Computed values

one-shot HSE06 on r2SCAN+rVV10 orbitals and geometries gives an M-phase (P21/c) ZrO$_2$ (001) film with 6 layers of metal ions and vacuum on both sides (2×1, no adsorbates, 1 Sr_Zr + 1 V_O / 54 Å², dopants in the outermost cation layer) (remark: not checked against measurements) a solution energy (taking up rock-salt SrO and giving off monoclinic ZrO2) of -0.953 eV per Sr.